First-principles data

Si (space group Fd-3m), ordered alloy formed by replacing 1 out of every 8 Si atoms with As, charge-neutral Si7As cell with P-43m symmetry, sheared on the (111) plane in the [11-2] direction, remaining stresses relaxed to zero; DFT (PBEsol); true (Cauchy) shear stress when sheared by 21%: 3.23 GPa; true (Cauchy) shear stress when sheared by 24.5%: 3.83 GPa; true (Cauchy) shear stress when sheared by 28%: 4.54 GPa; true (Cauchy) shear stress when sheared by 31.5%: 5.10 GPa; true (Cauchy) shear stress when sheared by 33.9%: 5.20 GPa; true (Cauchy) shear stress when sheared by 35%: 5.17 GPa
AlN (space group P6_3mc), ordered alloy formed by replacing 1 out of every 8 N atoms with S, WZ structure, P3m1 Al8N7S cell, charge state q = 0, (10-10)[-12-10] shear loading, other σ_ij = 0; RPBE; true (Cauchy) shear stress when sheared by 1.4%: 1.45 GPa; true (Cauchy) shear stress when sheared by 3.5%: 3.60 GPa; true (Cauchy) shear stress when sheared by 7%: 7.00 GPa; true (Cauchy) shear stress when sheared by 10.5%: 10.0 GPa; true (Cauchy) shear stress when sheared by 14%: 12.6 GPa; true (Cauchy) shear stress when sheared by 17.5%: 14.5 GPa